DFT results

When the (100) surface plane of NaAlGe (space group P4/nmm) (12.4 Å film) is calculated with DFT (r2SCAN), the surface energy is 0.63 J/m².